Sn substituting for Rh at the Σ5 (310)[001] symmetric tilt grain boundary in RhAl with the CsCl structure, one solute atom per 0.84 nm² by PBEsol (remark: not checked against measurements) => minimum segregation energy over all sites, relative to a substitutional site in bulk RhAl (negative if bound) -2.81 eV